Calculated properties

Task: estimate the DFT (r2SCAN) result for cubic Zr7N8 (#225).
Answer: shear modulus μ 163 GPa and E 398 GPa